Simulation summary

Calculations on aqueous [La(HO2)(H2O)7]²⁺ (distorted capped square antiprismatic, singlet, ligand bound by 1 O and 1 OH, protonated at coordinated O; ligand, in any protonation state: peroxide) with B3LYP-D4/C-PCM with no outer waters yield a bond distance R(La–O) to the ligand of 2.424 Å, a bond length from La to the ligand's OH of 2.645 Å, a min. La–water bond length of 2.656 Å and a length of the longest lanthanum–water bond of 2.691 Å.